Relaxed structures from a DFT study of the etch step (*O)SnF3 + H2O(g) → *OH + SnF3(OH)(g) (H2O breaking the last Sn-O back bond; once the site has reacted with 2 HF; Sn in place of the reacting Si atom; the site also has a dative bond to *OH) on α-cristobalite SiO2(101) with 4.9 single silanols per nm²

They can include metastable forms, forms that only their symmetry keeps from distorting, and reference structures, such as a clean host or a free molecule. Many lattices were held, and may come from another functional. Learned potentials proposed many of the starting structures, and made any amorphous part.

A slab (3 F, 19 H, 64 O, 31 Si and 1 Sn atoms), relaxed in r2SCAN+rVV10 with the first 40 atoms held:
118
Lattice="12.8567 0 0 -2.0524 12.6918 0 0 0 25" pbc="T T F"
H 7.08 2.814 6
H 3.353 5.987 6
H -0.375 9.16 6
H 8.755 12.333 6
H 1.73 0.184 6.474
H 10.859 3.357 6.474
H 7.132 6.53 6.474
H 3.405 9.703 6.474
O 5.86 1.102 7.332
O 2.133 4.275 7.332
O 11.262 7.448 7.332
O 7.535 10.621 7.332
Si 6.589 2.542 7.355
Si 2.862 5.715 7.355
Si -0.866 8.888 7.355
Si 8.264 12.061 7.355
Si 2.254 0.295 7.843
O 9.267 0.518 7.774
Si 11.383 3.467 7.843
O 5.539 3.691 7.774
Si 7.656 6.64 7.843
O 1.812 6.864 7.774
Si 3.929 9.813 7.843
O 10.941 10.037 7.774
O 0 2.816 7.898
O 9.129 5.989 7.898
O 5.402 9.162 7.898
O 1.675 12.335 7.898
Si 5.232 0.017 8.345
O 2.383 1.84 8.29
Si 1.505 3.19 8.345
O 11.512 5.013 8.29
Si 10.634 6.363 8.345
O 7.785 8.186 8.29
Si 6.907 9.536 8.345
O 4.058 11.358 8.29
O 7.806 2.577 8.414
O 4.078 5.75 8.414
O 0.351 8.923 8.414
O 9.481 12.096 8.414
Si 9.101 1.723 8.836
Si 10.783 11.237 8.85
O 10.412 2.666 8.868
Si 5.379 4.89 8.856
O 6.679 5.853 8.864
Si 1.647 8.062 8.851
O 2.954 9.022 8.871
O -0.771 12.194 8.867
O 5.293 0.682 9.815
O 1.55 3.776 9.848
O 10.687 7.007 9.823
O 6.851 10.166 9.846
O 8.864 1.128 10.32
O 5.221 4.287 10.342
O 1.433 7.471 10.334
O 10.602 10.647 10.339
Si 4.739 0.416 11.298
Si 0.98 3.498 11.331
O 9.388 5.276 11.271
Si 10.148 6.7 11.313
O 0.207 2.078 11.353
O 5.791 8.329 11.396
Si 6.52 9.756 11.367
O 2.235 11.556 11.382
O 3.54 1.439 11.648
O -0.041 4.681 11.707
O 10.946 0.578 11.846
Si 9.541 1.337 11.765
O 3.563 6.928 11.793
Si 2.087 7.577 11.814
O 9.117 7.842 11.765
O -0.062 10.275 11.791
Si -1.589 10.793 11.811
O 7.294 3.775 11.949
Si 5.796 4.386 11.858
H 4.588 10.829 12.029
O 9.734 2.876 12.157
O 5.546 10.858 12.163
O 5.961 0.681 12.344
Si 8.808 4.201 12.335
O 2.251 9.128 12.254
O 7.814 9.958 12.281
Si 1.427 10.514 12.345
O -1.562 12.336 12.283
Si 12.441 0.973 12.35
O 2.174 3.512 12.422
O 5.885 5.914 12.359
O 11.37 6.74 12.366
Si 5.028 7.279 12.395
H 7.466 0.795 12.471
O 8.425 0.675 12.816
Si 3.473 2.614 12.788
O 4.799 3.527 12.787
Si -0.209 5.861 12.804
O 1.119 6.786 12.835
Si 9.039 9.045 12.845
O 10.409 9.899 12.832
H 5.908 0.175 13.222
O 12.443 1.602 13.849
O 8.842 4.742 13.85
O 4.831 7.881 13.866
O 1.379 11.1 13.854
H 9.679 5.006 14.249
Sn 6.293 11.774 14.244
F 8.224 11.846 14.162
O 3.376 1.969 14.268
O -0.578 5.263 14.265
H 5.423 8.533 14.273
O 8.726 8.472 14.31
H 2.234 11.142 14.305
H 2.678 1.327 14.429
O 4.263 11.909 14.363
H 11.97 1.088 14.514
H -0.064 4.523 14.6
H 8.059 8.942 14.827
F 6.353 9.903 14.841
H 4.135 12.358 15.212
F 8.345 0.137 15.859

A slab (3 F, 19 H, 64 O, 31 Si and 1 Sn atoms), relaxed in r2SCAN+rVV10 with the first 40 atoms held:
118
Lattice="12.8567 0 0 -2.0524 12.6918 0 0 0 25" pbc="T T F"
H 7.08 2.814 6
H 3.353 5.987 6
H -0.375 9.16 6
H 8.755 12.333 6
H 1.73 0.184 6.474
H 10.859 3.357 6.474
H 7.132 6.53 6.474
H 3.405 9.703 6.474
O 5.86 1.102 7.332
O 2.133 4.275 7.332
O 11.262 7.448 7.332
O 7.535 10.621 7.332
Si 6.589 2.542 7.355
Si 2.862 5.715 7.355
Si -0.866 8.888 7.355
Si 8.264 12.061 7.355
Si 2.254 0.295 7.843
O 9.267 0.518 7.774
Si 11.383 3.467 7.843
O 5.539 3.691 7.774
Si 7.656 6.64 7.843
O 1.812 6.864 7.774
Si 3.929 9.813 7.843
O 10.941 10.037 7.774
O 0 2.816 7.898
O 9.129 5.989 7.898
O 5.402 9.162 7.898
O 1.675 12.335 7.898
Si 5.232 0.017 8.345
O 2.383 1.84 8.29
Si 1.505 3.19 8.345
O 11.512 5.013 8.29
Si 10.634 6.363 8.345
O 7.785 8.186 8.29
Si 6.907 9.536 8.345
O 4.058 11.358 8.29
O 7.806 2.577 8.414
O 4.078 5.75 8.414
O 0.351 8.923 8.414
O 9.481 12.096 8.414
Si 5.373 4.896 8.842
Si 9.102 1.708 8.87
O 10.405 2.668 8.865
O 6.685 5.837 8.871
Si 1.65 8.066 8.857
O 2.954 9.021 8.865
Si 10.78 11.239 8.855
O -0.769 12.193 8.864
O 5.197 0.666 9.824
O 1.581 3.885 9.795
O 10.654 6.999 9.826
O 6.981 10.191 9.807
O 5.137 4.322 10.342
O 8.9 1.125 10.377
O 1.459 7.509 10.362
O 10.605 10.684 10.358
O 0.246 2.191 11.223
Si 4.678 0.443 11.326
Si 0.963 3.635 11.256
Si 10.083 6.894 11.328
O 5.694 8.429 11.266
Si 6.35 9.92 11.259
O 9.223 5.531 11.464
O 5.196 11.032 11.482
O 2.013 11.674 11.518
H 6.855 0.391 11.63
O -0.088 4.799 11.613
O 9.123 8.142 11.639
O 3.644 1.573 11.795
Si 5.746 4.5 11.822
Si 9.523 1.408 11.87
O 7.221 3.845 11.899
Si 2.026 7.668 11.876
Si -1.68 10.909 11.862
O 11.003 0.777 11.988
O 9.71 3.021 12.009
O 3.521 7.06 11.97
O -0.21 10.251 11.984
O 6.099 0.688 12.181
O -1.506 12.478 12.214
Si 12.535 1.141 12.325
O 2.177 3.701 12.334
Si 8.734 4.261 12.302
O 5.868 6.025 12.309
O 2.137 9.211 12.338
O 11.319 6.882 12.366
Si 5.05 7.421 12.354
O 7.506 10.054 12.379
H 4.87 11.03 12.408
Si 1.288 10.581 12.492
Si 3.409 2.799 12.834
Si -0.292 5.931 12.761
Si 8.847 9.245 12.805
O 4.805 3.664 12.875
O 1.044 6.84 12.859
O 10.135 10.221 12.884
O 8.581 0.812 13.014
O -0.174 1.829 13.796
O 8.647 4.525 13.923
O 5.251 8.009 13.856
O 1.238 11.127 14.005
F 4.722 11.281 13.992
H 6.021 3.051 14.088
H 4.855 8.854 14.098
Sn 7.022 0.545 14.19
H 0.671 1.703 14.248
O -0.692 5.213 14.161
O 3.016 2.274 14.309
H -0.36 4.32 14.312
O 8.64 8.555 14.25
H 9.448 4.806 14.384
H 1.966 11.662 14.352
H 7.538 3.263 14.497
H 7.733 8.336 14.492
O 6.77 2.644 14.577
F 5.091 0.572 14.656
H 3.638 1.641 14.706
F 7.859 0.432 15.896

A slab (3 F, 19 H, 64 O, 31 Si and 1 Sn atoms), relaxed in r2SCAN+rVV10 with the first 40 atoms held:
118
Lattice="12.8567 0 0 -2.0524 12.6918 0 0 0 25" pbc="T T F"
H 7.08 2.814 6
H 3.353 5.987 6
H -0.375 9.16 6
H 8.755 12.333 6
H 1.73 0.184 6.474
H 10.859 3.357 6.474
H 7.132 6.53 6.474
H 3.405 9.703 6.474
O 5.86 1.102 7.332
O 2.133 4.275 7.332
O 11.262 7.448 7.332
O 7.535 10.621 7.332
Si 6.589 2.542 7.355
Si 2.862 5.715 7.355
Si -0.866 8.888 7.355
Si 8.264 12.061 7.355
Si 2.254 0.295 7.843
O 9.267 0.518 7.774
Si 11.383 3.467 7.843
O 5.539 3.691 7.774
Si 7.656 6.64 7.843
O 1.812 6.864 7.774
Si 3.929 9.813 7.843
O 10.941 10.037 7.774
O 0 2.816 7.898
O 9.129 5.989 7.898
O 5.402 9.162 7.898
O 1.675 12.335 7.898
Si 5.232 0.017 8.345
O 2.383 1.84 8.29
Si 1.505 3.19 8.345
O 11.512 5.013 8.29
Si 10.634 6.363 8.345
O 7.785 8.186 8.29
Si 6.907 9.536 8.345
O 4.058 11.358 8.29
O 7.806 2.577 8.414
O 4.078 5.75 8.414
O 0.351 8.923 8.414
O 9.481 12.096 8.414
Si 9.103 1.719 8.855
O 10.407 2.67 8.869
Si 5.372 4.895 8.852
O 6.68 5.846 8.863
Si 1.646 8.063 8.85
O 2.955 9.02 8.866
Si 10.778 11.237 8.856
O -0.771 12.186 8.863
O 1.557 3.873 9.8
O 10.724 7.003 9.821
O 6.913 10.172 9.83
O 5.322 0.582 9.858
O 5.146 4.341 10.348
O 1.417 7.472 10.328
O 8.903 1.149 10.373
O 10.532 10.696 10.356
H 5.099 11.737 10.933
O 0.159 2.178 11.187
Si 4.604 0.399 11.312
Si 0.915 3.61 11.251
O 9.094 5.547 11.25
Si 10.074 6.837 11.279
O 5.487 8.534 11.335
Si 6.364 9.878 11.31
O 1.761 11.675 11.255
O 3.573 1.633 11.527
O -0.132 4.783 11.603
O 9.169 8.127 11.583
O 5.434 11.221 11.683
Si 9.488 1.527 11.839
Si 1.937 7.677 11.849
Si 5.666 4.514 11.872
Si -1.763 10.909 11.866
O 7.155 3.886 11.982
O 3.411 7.033 11.985
O -0.317 10.218 11.977
O 10.922 0.843 12.069
O 9.637 3.12 12.071
O 2.073 9.241 12.217
O -1.605 12.474 12.227
Si 12.485 1.166 12.338
Si 8.657 4.391 12.276
O 5.785 6.071 12.312
Si 1.206 10.602 12.346
O 2.084 3.634 12.364
O 11.185 6.706 12.434
Si 4.915 7.434 12.412
O 7.511 9.926 12.407
O 5.693 0.459 12.478
Si 3.373 2.723 12.716
O 4.67 3.689 12.837
Si -0.321 5.874 12.793
O 0.911 6.92 12.832
Si 8.869 9.144 12.799
O 10.074 10.208 12.908
O 8.449 1.031 13.01
Sn 4.981 12.263 13.608
O -0.182 1.869 13.792
O 8.799 4.861 13.835
O 1.273 11.223 13.841
H 8.559 1.677 13.915
O 5.067 8.031 13.904
O 2.983 1.999 14.118
H 8.828 5.799 14.067
H 4.651 8.887 14.1
F 3.887 10.676 14.059
H 0.713 1.839 14.165
O -0.464 5.161 14.231
O 8.655 8.273 14.151
H -0.559 4.202 14.257
H 2.12 11.029 14.276
H 3.478 1.216 14.383
F 6.455 11.37 14.457
H 7.964 8.572 14.752
H 8.567 3.349 14.877
O 8.588 2.384 15.036
F 6.565 0.694 15.137
H 7.748 2.097 15.443

A slab (3 F, 19 H, 64 O, 31 Si and 1 Sn atoms), relaxed in r2SCAN+rVV10 with the first 40 atoms held:
118
Lattice="12.8567 0 0 -2.0524 12.6918 0 0 0 25" pbc="T T F"
H 7.08 2.814 6
H 3.353 5.987 6
H -0.375 9.16 6
H 8.755 12.333 6
H 1.73 0.184 6.474
H 10.859 3.357 6.474
H 7.132 6.53 6.474
H 3.405 9.703 6.474
O 5.86 1.102 7.332
O 2.133 4.275 7.332
O 11.262 7.448 7.332
O 7.535 10.621 7.332
Si 6.589 2.542 7.355
Si 2.862 5.715 7.355
Si -0.866 8.888 7.355
Si 8.264 12.061 7.355
Si 2.254 0.295 7.843
O 9.267 0.518 7.774
Si 11.383 3.467 7.843
O 5.539 3.691 7.774
Si 7.656 6.64 7.843
O 1.812 6.864 7.774
Si 3.929 9.813 7.843
O 10.941 10.037 7.774
O 0 2.816 7.898
O 9.129 5.989 7.898
O 5.402 9.162 7.898
O 1.675 12.335 7.898
Si 5.232 0.017 8.345
O 2.383 1.84 8.29
Si 1.505 3.19 8.345
O 11.512 5.013 8.29
Si 10.634 6.363 8.345
O 7.785 8.186 8.29
Si 6.907 9.536 8.345
O 4.058 11.358 8.29
O 7.806 2.577 8.414
O 4.078 5.75 8.414
O 0.351 8.923 8.414
O 9.481 12.096 8.414
Si 9.103 1.717 8.845
Si 10.779 11.237 8.846
O 10.405 2.672 8.877
Si 5.381 4.898 8.851
O 6.685 5.849 8.864
Si 1.65 8.066 8.856
O 2.955 9.019 8.862
O -0.774 12.192 8.864
O 5.26 0.613 9.846
O 1.546 3.886 9.8
O 10.595 7.004 9.829
O 7.013 10.166 9.812
O 8.894 1.091 10.344
O 10.554 10.656 10.329
O 5.233 4.344 10.364
O 1.447 7.5 10.353
H 5.366 12.003 10.752
O 0.134 2.222 11.192
Si 0.879 3.659 11.246
Si 6.262 10.032 11.231
Si 9.957 6.862 11.304
O 5.477 8.625 11.323
O 5.197 11.245 11.323
Si 4.668 0.53 11.357
O 9.153 5.443 11.372
O 3.582 1.733 11.549
O -0.17 4.844 11.572
O 8.964 8.094 11.634
O 1.889 11.795 11.566
Si 9.496 1.359 11.823
Si -1.731 10.884 11.828
Si 5.649 4.617 11.902
Si 1.949 7.721 11.883
O -0.269 10.232 11.946
O 10.977 0.784 12.004
O 3.427 7.096 12.065
O -1.554 12.461 12.146
O 9.442 2.915 12.175
Si 12.531 1.139 12.304
O 7.105 3.963 12.263
O 5.805 6.176 12.262
O 2.081 9.276 12.275
O 5.884 0.836 12.367
O 2.019 3.686 12.389
Si 8.683 4.327 12.434
O 11.164 6.86 12.376
Si 4.943 7.541 12.407
O 7.43 10.152 12.363
Si 1.215 10.631 12.478
Si 3.341 2.816 12.738
Si -0.391 5.969 12.729
O 4.603 3.836 12.849
O 0.909 6.921 12.835
Si 8.744 9.252 12.769
O 10.053 10.201 12.829
O 8.639 0.435 12.932
H 7.067 12.298 13.116
H 6.788 2.932 13.685
O -0.15 1.773 13.788
O 5.194 8.115 13.901
F 4.62 10.934 13.938
Sn 6.667 0.191 14.038
O 8.907 4.766 13.973
O 1.078 11.07 14.016
O -0.784 5.239 14.131
H 4.905 9.026 14.081
H 0.732 1.693 14.183
O 3.008 2.107 14.154
O 8.512 8.616 14.231
H 9.8 5.016 14.255
H -0.293 4.451 14.386
H 7.616 8.33 14.447
H 3.657 1.495 14.546
O 6.822 2.322 14.456
H 1.753 11.615 14.451
F 4.909 0.232 14.95
H 7.549 2.586 15.035
F 7.835 0.171 15.561

A slab (3 F, 19 H, 64 O, 31 Si and 1 Sn atoms), relaxed in r2SCAN+rVV10 with the first 40 atoms held:
118
Lattice="12.8567 0 0 -2.0524 12.6918 0 0 0 25" pbc="T T F"
H 7.08 2.814 6
H 3.353 5.987 6
H -0.375 9.16 6
H 8.755 12.333 6
H 1.73 0.184 6.474
H 10.859 3.357 6.474
H 7.132 6.53 6.474
H 3.405 9.703 6.474
O 5.86 1.102 7.332
O 2.133 4.275 7.332
O 11.262 7.448 7.332
O 7.535 10.621 7.332
Si 6.589 2.542 7.355
Si 2.862 5.715 7.355
Si -0.866 8.888 7.355
Si 8.264 12.061 7.355
Si 2.254 0.295 7.843
O 9.267 0.518 7.774
Si 11.383 3.467 7.843
O 5.539 3.691 7.774
Si 7.656 6.64 7.843
O 1.812 6.864 7.774
Si 3.929 9.813 7.843
O 10.941 10.037 7.774
O 0 2.816 7.898
O 9.129 5.989 7.898
O 5.402 9.162 7.898
O 1.675 12.335 7.898
Si 5.232 0.017 8.345
O 2.383 1.84 8.29
Si 1.505 3.19 8.345
O 11.512 5.013 8.29
Si 10.634 6.363 8.345
O 7.785 8.186 8.29
Si 6.907 9.536 8.345
O 4.058 11.358 8.29
O 7.806 2.577 8.414
O 4.078 5.75 8.414
O 0.351 8.923 8.414
O 9.481 12.096 8.414
Si 10.78 11.236 8.849
Si 9.11 1.724 8.851
O 10.409 2.677 8.868
Si 5.377 4.895 8.856
O 6.681 5.848 8.864
Si 1.645 8.065 8.854
O 2.953 9.023 8.866
O -0.772 12.191 8.864
O 1.531 3.855 9.811
O 10.615 7.002 9.828
O 6.988 10.146 9.826
O 5.272 0.588 9.856
O 1.415 7.506 10.346
O 10.567 10.647 10.33
O 8.943 1.15 10.362
O 5.174 4.346 10.357
H 4.895 11.528 10.737
O 0.089 2.188 11.212
Si 4.572 0.503 11.326
Si 0.854 3.617 11.252
O 9.242 5.331 11.31
Si 9.987 6.771 11.299
O 5.478 8.514 11.262
Si 6.33 9.88 11.268
O 1.83 11.73 11.424
O 3.473 1.689 11.496
O 5.356 11.187 11.517
O -0.178 4.816 11.572
O 8.961 7.969 11.667
Si -1.749 10.862 11.843
Si 9.463 1.38 11.88
Si 5.655 4.539 11.895
Si 1.929 7.696 11.872
O 3.399 7.048 12.007
O -0.286 10.213 12.006
O 10.926 0.77 12.122
O 7.133 3.932 12.082
H 6.062 12.325 12.238
O -1.603 12.436 12.181
Si 12.489 1.121 12.349
O 9.477 2.907 12.343
O 5.766 6.097 12.321
O 2.082 9.253 12.279
O 5.704 0.744 12.418
O 1.993 3.65 12.398
Si 8.655 4.308 12.434
O 11.18 6.823 12.387
Si 4.912 7.462 12.379
O 7.439 9.942 12.424
Si 1.22 10.619 12.441
Si 3.313 2.767 12.714
Si -0.382 5.926 12.742
O 8.43 0.434 12.792
O 4.604 3.735 12.819
O 0.907 6.899 12.839
Si 8.797 9.12 12.811
O 10.052 10.133 12.821
O -0.12 1.769 13.82
O 8.8 4.968 13.903
O 5.103 8.105 13.854
H 4.833 9.021 14.004
O 1.185 11.149 13.963
Sn 6.7 0.52 14.072
O 2.982 2.04 14.125
H 0.787 1.703 14.16
H 9.696 5.121 14.232
O -0.738 5.196 14.151
F 4.755 11.265 14.222
H -0.338 4.337 14.328
O 8.678 8.518 14.302
H 1.904 11.652 14.367
H 7.969 7.89 14.476
H 3.674 1.526 14.577
F 7.182 2.318 14.551
F 5.051 0.475 15.164
O 8.037 0.221 15.823
H 5.818 12.092 16.305
H 8.019 0.97 16.432

A slab (18 H, 63 O and 31 Si atoms), relaxed in r2SCAN+rVV10 with the first 40 atoms held:
112
Lattice="12.8567 0 0 -2.0524 12.6918 0 0 0 25" pbc="T T F"
H 7.08 2.814 6
H 3.353 5.987 6
H -0.375 9.16 6
H 8.755 12.333 6
H 1.73 0.184 6.474
H 10.859 3.357 6.474
H 7.132 6.53 6.474
H 3.405 9.703 6.474
O 5.86 1.102 7.332
O 2.133 4.275 7.332
O 11.262 7.448 7.332
O 7.535 10.621 7.332
Si 6.589 2.542 7.355
Si 2.862 5.715 7.355
Si -0.866 8.888 7.355
Si 8.264 12.061 7.355
Si 2.254 0.295 7.843
O 9.267 0.518 7.774
Si 11.383 3.467 7.843
O 5.539 3.691 7.774
Si 7.656 6.64 7.843
O 1.812 6.864 7.774
Si 3.929 9.813 7.843
O 10.941 10.037 7.774
O 0 2.816 7.898
O 9.129 5.989 7.898
O 5.402 9.162 7.898
O 1.675 12.335 7.898
Si 5.232 0.017 8.345
O 2.383 1.84 8.29
Si 1.505 3.19 8.345
O 11.512 5.013 8.29
Si 10.634 6.363 8.345
O 7.785 8.186 8.29
Si 6.907 9.536 8.345
O 4.058 11.358 8.29
O 7.806 2.577 8.414
O 4.078 5.75 8.414
O 0.351 8.923 8.414
O 9.481 12.096 8.414
Si 9.105 1.721 8.842
Si 5.382 4.894 8.847
O 10.41 2.673 8.865
O 6.682 5.849 8.864
Si 1.651 8.066 8.852
O 2.952 9.021 8.867
Si 10.776 11.238 8.85
O -0.773 12.191 8.868
O 5.266 0.629 9.85
O 1.517 3.794 9.844
O 10.673 7.014 9.819
O 6.924 10.158 9.83
O 8.888 1.141 10.328
O 5.21 4.293 10.334
O 1.447 7.492 10.348
O 10.55 10.675 10.347
O 9.165 5.38 11.204
Si 9.978 6.781 11.249
O 5.515 8.456 11.244
Si 4.515 0.463 11.261
O 0.034 2.171 11.311
Si 0.844 3.576 11.29
Si 6.232 9.913 11.274
O 1.691 11.732 11.294
O 3.443 1.671 11.467
O -0.163 4.801 11.589
O 8.972 7.993 11.575
O 5.124 11.025 11.621
Si 9.372 1.388 11.849
Si 5.687 4.506 11.867
Si 1.934 7.691 11.881
Si 11.036 10.855 11.878
O 10.802 0.676 12.099
O 7.159 3.884 12.128
O 3.401 7.067 12.1
O -0.349 10.223 12.061
H 5.461 11.816 12.073
O 9.589 2.965 12.152
Si 8.705 4.306 12.332
O 5.791 6.062 12.251
O 2.025 9.256 12.28
O -1.709 12.419 12.297
Si 12.337 1.09 12.376
O 1.983 3.59 12.445
O 11.127 6.771 12.392
Si 4.951 7.439 12.376
O 7.416 9.967 12.384
Si 1.186 10.628 12.359
O 5.612 0.617 12.474
H 7.356 0.948 12.73
Si 3.341 2.74 12.696
Si -0.398 5.922 12.736
Si 8.719 9.093 12.74
O 8.294 0.694 12.839
O 4.615 3.723 12.786
O 0.875 6.913 12.832
O 10.003 10.08 12.85
H 5.212 0.565 13.354
O 12.536 1.797 13.841
O 8.945 4.96 13.808
O 1.374 11.339 13.82
O 5.093 8.063 13.862
O 3.325 1.952 14.119
H 9.862 4.948 14.119
H 2.666 1.259 14.227
O -0.743 5.199 14.158
H 5.986 8.255 14.176
O 8.394 8.349 14.152
H 8.695 7.439 14.259
H -0.258 4.391 14.36
H 12.146 1.339 14.591
H 1.508 10.759 14.574

A free molecule (3 F, 1 H, 1 O and 1 Sn atoms), relaxed in r2SCAN+rVV10:
6
pbc="F F F"
Sn 0.373 -0.091 0.014
F 1.738 0.366 -1.214
F 0.714 0.78 1.669
F 0.53 -1.955 0.336
O -1.333 0.416 -0.738
H -2.023 0.484 -0.067
